Calculated properties

1. (101) surface of α-cristobalite SiO2 with 4.9 Q³ silanols per nm², reaction O-Si(OMe)3* + H2O → O-Si(OH)(OMe)2* + MeOH (co-reactant's ligand exchange; following O-H* + Si(OMe)4 → O-Si(OMe)3* + MeOH; the grafted Si is bonded to one O of the surface), simulation cell of area 1.63 nm²: r2SCAN+rVV10 length of the new Si-O bond in the product 1.63 Å, length of the new H-O bond in the product 0.97 Å